Computed values

Ti₈N₅ (space group P4̄m2, tetragonal) by r2SCAN -> elongation of the equilibrium shape 1.01, flatness of the equilibrium shape 1, share of the equilibrium shape on its main form of face 65 %, mean surface energy of the equilibrium shape 1.83 J/m², formation energy of a 5 nm particle -1.388 eV per atom
FeNi₈ (space group I4/mmm, tetragonal) by r2SCAN -> elongation of the equilibrium shape 1.007, flatness of the equilibrium shape 1, share of the equilibrium shape on its main form of face 58 %, mean surface energy of the equilibrium shape 2.37 J/m², formation energy of a 5 nm particle 0.140 eV per atom, sphericity of the equilibrium shape 0.94